| Crystal | Space group | System | Theory | Remark | Result | lab value |
|---|---|---|---|---|---|---|
| Hf5ScFeSb2 | Amm2 | - | MACE-MPA-0 (machine-learned potential) | - | transverse acoustic velocity v_T in polycrystalline form 2.032 km s⁻¹; Θ_D (elastic) 246.4 K | - |
| Al4SbAs3 | P-43m | Se substituting for Sb, 1 in 4 | LDA (VWN) | doubtful | total spin magnetic moment of the cell 0.017 μ_B; maximum site-projected spin moment 0.000 μ_B | - |
| KSrCO3F | P-6m2 | (11-20) surface, 10.5 Å film | DFT-PBEsol | - | specific surface energy 0.45 J/m² | - |
| ordered TlGaTe0.5Se1.5 | Fmm2 | - | PW91 | doubtful: it includes the strain energy of another functional's geometry | formation energy referenced to the I4/mcm phases of TlGaTe2 and TlGaSe2 8.236 meV atom⁻¹ | - |
| C15 HfFe2 | Fd-3m | Mo substituting for Fe, 1 in 16 | DFT-PBE | - | lattice constant a 7.032 angstrom; average of the 6 shortest interatomic distances from the doping site 2.519 angstrom; volume change per atom 1.644 % | - |
| ordered Ba1.5Sr0.5OI2 | Cm | - | PBE+D3 | - | average volume per atom 34.2 A^3/atom | - |
| (10-10) w-AlN surface | - | 10.8 Å film | HSE06@PBE | - | theoretical minimum vertical band gap 4.030 eV | bulk AlN (P63mc): band gap 6.0 eV (direct) |
| ordered In0.4Al0.6As0.8P0.2 | Imm2 | - | GFN1-xTB (tight binding) | - | average volume per atom 23.3 A^3/atom | - |
| sinoite (Si2N2O) | - | neutral O-site vacancy, 40-atom cell | DFT-HSE06 | - | theoretical maximum gap around the Fermi energy 5.696 eV; theoretical highest occupied to lowest unoccupied eigenvalue gap 5.696 eV | - |
| ordered Sn0.5Ge0.5Se | Pmc2_1 | two-dimensional crystal, 2 layers | rev-vdW-DF2 | doubtful | ionization potential (IP) 4.94 eV | - |
| PdAs2 | I4/mmm | neutral As-site vacancy, 27-atom cell | TPSS | - | density of states N(E) averaged over approximately E_F ± 0.4 eV 0.367 states/eV per atom | - |
| α-ThSi2-type LaSi2 | I4_1/amd | substitutional Lu impurity at the La site, 1 in 10 | DFT-PBE | - | density of states N(E) averaged over approximately E_F ± 0.4 eV 0.498 states/eV per atom | - |
| FeNiB | Ima2 | (010) surface, 5.0 Å film | DFT-PBEsol | - | work function 4.10 eV | - |
| rock-salt TiN | Fm-3m | (110) surface, 5.9 Å film | revPBE | - | theoretical band gap E_g 0.00 eV | bulk TiN (rock-salt (B1), Fm-3m): band gap 0 eV (a metal, no gap) |
| TlTiAsSe5 | P-1 | - | DFT-PBE | doubtful | conduction-band effective mass 0.89 m_e | - |
| LaSi2NbO8 | I-4m2 | - | SevenNet-l3i5 (machine-learned potential) | - | average volume per atom 12.1 A^3/atom | - |
| (10-10) TaNb2C3 surface | P-3m1 | 11.0 Å film | rVV10 | - | work function 4.31 eV | - |
| K2Sb2HfS6 | P-3 | (10-10) surface, 5.9 Å film | DFT-PBE | - | ionization potential (IP) 4.32 eV | - |
| (001) cubic SrSi2 surface | - | 6.5 Å film | LAK | doubtful: it includes the strain energy of another functional's geometry | specific surface energy 0.90 J/m² | - |
| Al6P5As | P-4m2 | neutral P antisite on the As site, 48-atom cell | DFT-HSE06 | - | theoretical maximum gap around the Fermi energy 2.152 eV; theoretical highest occupied to lowest unoccupied eigenvalue gap 2.152 eV | - |
| purple plague (AuAl2) | Fm-3m | Zn substituting for Au, 1 in 16 | r²SCAN+D3(BJ) | doubtful | density of states N(E) averaged over approximately E_F ± 0.4 eV 0.307 states/eV per atom | - |
| (100) TiNiGeV surface | Pmn2_1 | 6.3 Å film | optB86b-vdW | - | density of states N(E) averaged over approximately E_F ± 0.2 eV 1.125 states/eV per atom; spin polarization P close to the Fermi level 18.33 %; maximum site-projected spin moment 1.557 μ_B | - |
| LaPd2In | P6_3/mmc | substitutional Lu impurity at the La site, 1 in 8 | PET-OMat-S (machine-learned potential) | - | ΔE_sub 0.07 eV | - |
| ordered Bi2PTe2.5Se0.5 | P3m1 | neutral Bi-site vacancy (site 2 of 4), 36-atom cell, from the pure elements | PET-OMAD-S (machine-learned potential) | - | formation enthalpy 0.96 eV | - |